Computed values

- monoclinic Pt5Al (100) surface (space group C2/m, monoclinic), t_film = 5.7 Å: HSE06 hybrid DFT E_vac − EF 5.36 eV
- hexagonal Zr5Si3N (space group P6_3/mcm, hexagonal), point defect Hf_Zr (8-fold site), 1 in every 20 substituted: vdW-DF3-opt1 (remark: doubtful: it includes the strain energy of another functional's geometry) ΔE_sub 0.09 eV
- cubic CrGa4 (space group Im-3m, cubic): r2SCAN meta-GGA cell parameter a 5.600 Å; vs observed: a = 5.64 Å (PtHg4 type)
- ZnO (space group I4cm): HSE06 hybrid DFT calculated max. energy gap near EF 2.640 eV, calculated energy gap between occupied and unoccupied states 2.640 eV; vs observed: ZnO (P63mc): band gap 3.4 eV (0 K)
- triclinic Mo2V2S7Se (space group P1, triclinic), point defect Sb_S (site 1 of 7), 1 in every 14 substituted: MS-PBEl (remark: doubtful: it includes the strain energy of another functional's geometry) ΔE_sub 1.81 eV
- hexagonal Zr4GeC2S (11-20) surface (space group P-6m2, hexagonal), t_film = 6.7 Å: HSE06 hybrid DFT (remark: doubtful: it includes the strain energy of another functional's geometry) γ_surf 2.23 J/m2
- cubic InSnBi (110) surface (space group F-43m, cubic), t_film = 10.3 Å: DFT-LDA electronic density of states near the Fermi level (within about 0.2 eV) 0.475 states/eV per atom
- ZnIn2S4 (space group P-42m): r2SCAN meta-GGA Debye characteristic temperature from elastic data 274.3 K
- Ga4Al4As7Sb (space group Cm), neutral As vacancy (site 1 of 7), 32-atom cell, from the pure elements: r²SCAN+rVV10 (remark: doubtful: it includes the strain energy of another functional's geometry) E_f 3.54 eV
- V4N3, film with its surfaces parallel to the (100) planes, ≈8-Å-thick layer: PBEsol+DMFT largest paramagnetic-state d-shell local moment at long times 0.329 μB, max. d-shell μ_inst 1.820 μB, QP mass enhancement 1.373
- monoclinic TlZnCl3 (space group C2/m, monoclinic), point defect V_Cl^0 (1-fold site), 30-atom simulation cell: r2SCAN meta-GGA total magnetization of the cell 1 μB, highest spin magnetic moment among all atomic sites 0.233 μB
- hexagonal Mg2RhAl3 (10-10) surface (space group P6_3/mmc, hexagonal), t_film = 4.5 Å: r2SCAN meta-GGA nearest-neighbor distance averaged over all atoms 2.696 Å, slab thickness d between the centres of the outermost atoms 3.102 Å, smallest interatomic separation 2.598 Å
- tetragonal Ba2NbO4 (001) surface (space group I4/mmm, tetragonal), t_film = 6.6 Å: GGA-PBEsol γ_surf 0.47 J/m2
- hexagonal La3Rh2CuIn3 (10-10) surface (space group P-62m, hexagonal), t_film = 13.0 Å: HSEsol (remark: doubtful) electronic density of states near the Fermi level (within about 0.2 eV) 0.421 states/eV per atom
- orthorhombic Ta3WMo2 (100) surface (space group Cmmm, orthorhombic), t_film = 11.5 Å: v2-sregTM E_vac − EF 4.85 eV
- orthorhombic Fe3B (010) surface (space group Pnma, orthorhombic), t_film = 6.5 Å: GGA-PBEsol magnetic moment per atom 1.58 μ_B/atom
- stannite Cu2CdGeSe4 (space group I-42m, tetragonal), point defect Ag_Cd, 1 in every 5 substituted: r2SCAN meta-GGA calculated energy gap between occupied and unoccupied states 0.000 eV
- In3Al2AsSb4 (space group Imm2), neutral Sb vacancy (site 3 of 4), 30-atom cell, from the pure elements: r²SCAN+D4 (remark: doubtful: it includes the strain energy of another functional's geometry) E_f 4.02 eV
- monoclinic Ti4Ta4W3 (100) surface (space group C2/m, monoclinic), t_film = 14.4 Å: optPBE-vdW (remark: doubtful: it includes the strain energy of another functional's geometry) γ_surf 2.12 J/m2
- BaAl2S4, film with its surfaces parallel to the (100) planes, approximately 8 Å thick, indexed in the ordered unit cell, with Te on the outermost S sites: HSE06 hybrid DFT valence band maximum below the vacuum level 6.36 eV
- monoclinic Na4MgSi2Se6 (space group C2, monoclinic), point defect V_Se^0 (site 1 of 3), 26-site supercell, all Δμ = 0 relative to the elemental phases: GGA-PBEsol E_f 2.58 eV
- tetragonal HfNb2N (100) surface (space group P4/nmm, tetragonal), t_film = 9.7 Å: mBEEF E_vac − EF 3.48 eV
- rhombohedral BaAu6Si8 (space group R-3, rhombohedral): r2SCAN meta-GGA cell parameter a 9.018 Å, lattice parameter c 12.26 Å
- hexagonal ThNiAl (10-10) surface (space group P-62m, hexagonal), t_film = 6.0 Å: r2SCAN meta-GGA nearest-neighbor distance averaged over all atoms 2.633 Å, slab thickness d between the centres of the outermost atoms 4.837 Å, smallest interatomic separation 2.497 Å
- ZrTiGeSi3 (space group C2), (100) surface, 8.7 Å film: r2SCAN meta-GGA electronic density of states near the Fermi level (within about 0.2 eV) 0.447 states/eV per atom
- cubic Be3Mn4Si3O12Se (space group P-43n, cubic): GGA-PBEsol (remark: not the ground state) GH 42.60 GPa, aggregate Young's modulus Y (VRH) 114.5 GPa, C11 166.9 GPa, C12 99.44 GPa, C44 49.79 GPa, highest spin magnetic moment among all atomic sites 4.139 μB
- monoclinic Gd3YSc4O12 (space group Pm, monoclinic): GGA-PBEsol GH 85.18 GPa, aggregate Young's modulus Y (VRH) 219.9 GPa, highest Gamma-point phonon wavenumber of the calculated cell 655.1 cm^-1, highest spin magnetic moment among all atomic sites 6.850 μB, GdScO3–YScO3 mixing energy (Pnma endmembers as reference) 0.334 meV per atom, Poisson's ratio νH in the Hill approximation 0.291
- hexagonal Ni3In, point defect Si_In, 1 in every 6 substituted: GGA-PBEsol (remark: doubtful) total magnetization of the cell 1.876 μB
- trigonal CaY3Pt8 (space group P3m1, trigonal), point defect Ir_Pt (site 2 of 4), 1 in every 24 substituted: r2SCAN meta-GGA electronic density of states near the Fermi level (within about 0.4 eV) 0.599 states/eV per atom
- hexagonal Zr6Al2P (10-10) surface (space group P-62m, hexagonal), t_film = 6.5 Å: MS-B86bl (remark: doubtful: it includes the strain energy of another functional's geometry) γ_surf 1.91 J/m2
- SrLaAsS (space group R3m): GGA-PBEsol (remark: doubtful) average high-frequency dielectric constant 9.843, zero-frequency electronic refractive index (directional average) 3.137
- triclinic Mo4S2Se3Te3 (space group P1, triclinic), point defect Cl_Te (site 3 of 3), 1 in every 6 substituted: DFT-LDA calculated max. energy gap near EF 0.465 eV, calculated energy gap between occupied and unoccupied states 0.000 eV